DFT results

[HSE06 (relaxed in HSE06) + transition-state theory with r2SCAN prefactors] an O vacancy in amorphous Ga2O3, 180-atom sample no. 5 (remark: a learned potential made the glass; not checked against measurements): log10 D (cm²/s) at 100 °C, q = +2 = -27.8, log10 D (cm²/s) at 200 °C, q = +2 = -21.9, log10 D (cm²/s) at 300 °C, q = +2 = -18.1, log10 D (cm²/s) at 400 °C, q = +2 = -15.5
[HSE06] substitutional defect Nb_Zr in an unsupported 1T-ZrSe2 sheet one monolayer thick (remark: depends on the cell's size; such values missed their lab check): (2-/-) double acceptor level above the valence band = 1.40 eV, (2-/-) double acceptor level below the conduction band = -0.20 eV, (-1/-2) charge transition level relative to the vacuum level = -4.78 eV
[r²SCAN] non-crystalline In–Ga–Zn oxide with [In]:[Ga]:[Zn] = 4:1:1, O atom (neighbours Zn at 1.98 Å (which has 5 O), In at 2.13 Å (4 O), In at 2.16 Å (6 O), In at 2.22 Å (6 O); 2.96 Å from the defect) at an O vacancy (charge 0; the missing O was bonded to 2 In, 1 Ga and 1 Zn; nearest metals Ga at 1.3 Å, In at 2.0 Å, In at 2.4 Å, Zn at 2.5 Å and In at 3.5 Å) (remark: not checked against measurements; a learned potential made the glass; with the core hole its sign may differ): initial-state ΔBE(O 1s) vs. the O mean in the defect-free film = 0.16 eV, defect-induced initial-state shift in the O 1s binding energy of the same atom = 0.51 eV
[rev-vdW-DF2] SiH2Cl2 adsorption complex on clean Mo(110), coverage 0.89 per nm², reacted: split into SiH2 (on Mo) and 2 × Cl (on Mo), 2 Si-Cl bonds opened (remark: the same calculation in r2SCAN+rVV10 missed its lab check; other products may be lower): reaction energy for chemisorption from the gas, with reaction at the surface (negative = exothermic) = -4.33 eV